Within rev-vdW-DF2//r²SCAN+rVV10, the reaction Hf* + 4 Cl* + 2 Hacnac(g) → Hf vacancy + HfCl2(acnac)2(g) + 2 HCl(g) (acnac = 4-iminopent-2-en-2-olate) at a top Hf atom (originally bonded to 4 O and 3 Cl) on Cl-terminated m-HfO2(-111) (9.2 Cl nm⁻²) (1.31 nm² cell) (remark: r2SCAN+rVV10 missed its lab check on which materials etch; includes the strain of a crowded layer; may include a rearrangement of the surface) is found to have an energy change of the overall reaction per etched atom of 0.25 eV. Within ωB97M-V//r²SCAN+rVV10, the reaction Y* + 3 F* + 3 Ga(NMe2)3(g) → Y vacancy + Y(NMe2)3(g) + 3 GaF(NMe2)2(g) at a top Y atom (originally bonded to 3 O and 3 F) on fluorinated bixbyite Y2O3(111), with 3.1 F per nm² (1.94 nm² cell) (remark: r2SCAN+rVV10 missed its lab check on which materials etch) is found to have an energy change of the overall reaction per etched atom of 11.34 eV.